Computed values

According to HSE03+SOC, ZrWGe2Si2 [P4mm] has a density of states within about 0.2 eV of the Fermi level of 0.238 states/eV per atom.
At the HSE06 level, MoTaN [P4/nmm] (on the lattice of ZrTaN) shows a density of states within about 0.2 eV of the Fermi level of 0.450 states/eV per atom.
At the r2SCAN+D3(BJ)-ATM level, HfPdGeSi [Pmn2_1] shows a density of states within about 0.2 eV of the Fermi level of 0.354 states/eV per atom.
According to r2SCAN, ZrPtIn [P6_3/mmc] has a density of states within about 0.2 eV of the Fermi level of 0.433 states/eV per atom, a Drude plasma energy (mean over directions) of 4.789 eV, a Drude plasma energy (in the basal plane) of 4.073 eV, a Drude plasma energy (along c) of 5.970 eV, a resistivity times mean free path, ρλ (mean over directions) of 14.42 10⁻¹⁶ Ω m² and a resistivity times mean free path, ρλ (in the basal plane) of 19.27 10⁻¹⁶ Ω m².
At the SCAN level, SnSi3CGe3 [P3m1] shows a density of states within about 0.2 eV of the Fermi level of 0.037 states/eV per atom.
According to vdW-DF-cx, MoRu2Ni [P-6m2] (at 3 GPa) has a density of states within about 0.2 eV of the Fermi level of 1.315 states/eV per atom and a mean Fermi velocity of 3.102 10⁵ m/s.
At the LDA level, Ag2CoSn [P63/mmc] (on the lattice of Mg2CoSn) shows a density of states within about 0.2 eV of the Fermi level of 0.911 states/eV per atom, a spin polarisation near the Fermi level of -49.76 % and a largest spin moment on one atom of 1.028 μB.
According to PBEsol, HgSnSe [Cmme] (at 4.5 GPa) has a density of states within about 0.2 eV of the Fermi level of 0.146 states/eV per atom.
At the GAM level, RuPt [P4/mmm] (+2.25% shear strain between [100] and [001]) shows a density of states within about 0.2 eV of the Fermi level of 1.605 states/eV per atom, a mean Fermi velocity of 4.188 10⁵ m/s, an energy relative to the unstrained cell of 5.009 meV/atom and a shear stress of 4.823 GPa.
According to r2SCAN, W2IrCo [I4/mmm] has a density of states within about 0.2 eV of the Fermi level of 0.453 states/eV per atom and a mean Fermi velocity of 6.785 10⁵ m/s.
According to r2SCAN, CaLaIn4 [Imm2] (-2% uniaxial strain along [100]) has a density of states within about 0.2 eV of the Fermi level of 0.495 states/eV per atom, an energy relative to the unstrained cell of 2.478 meV/atom and a uniaxial stress, positive in tension of -1.463 GPa.
At the r2SCAN level, Pd5In [P4/mmm] (on the lattice of Au5In) shows a density of states within about 0.2 eV of the Fermi level of 1.107 states/eV per atom, a Drude plasma energy (mean over directions) of 4.375 eV, a Drude plasma energy (in the basal plane) of 4.221 eV, a Drude plasma energy (along c) of 4.667 eV, a resistivity times mean free path, ρλ (mean over directions) of 11.17 10⁻¹⁶ Ω m² and a resistivity times mean free path, ρλ (in the basal plane) of 10.33 10⁻¹⁶ Ω m².
At the r2SCAN level, Cu2Te2Se [R-3m] shows a density of states within about 0.2 eV of the Fermi level of 0.550 states/eV per atom, a shear modulus (Hill average) of 12.60 GPa, a Young's modulus (Hill average) of 35.61 GPa, a Poisson's ratio (Hill average) of 0.413, a longitudinal speed of sound in a polycrystal of 3.509 km/s and a transverse speed of sound in a polycrystal of 1.350 km/s.
At the N12 level, TaVIn [Imma] shows a density of states within about 0.2 eV of the Fermi level of 0.865 states/eV per atom.
According to r2SCAN, BaLaCu2Bi2 [P-3m1] has a density of states within about 0.2 eV of the Fermi level of 0.459 states/eV per atom.
According to HSE06, Hf3TiCN3 [Pmmm] has a density of states within about 0.2 eV of the Fermi level of 0.256 states/eV per atom.